Ag₇Cu (Fm3̄m) was studied in r2SCAN meta-GGA, where its density equals 10.22 g/cm^3, its average nearest-neighbor distance equals 2.864 Å, its length of lattice vector a equals 8.102 Å and its mean bond length between the Ag site and its 12 nearest neighbours equals 2.864 Å.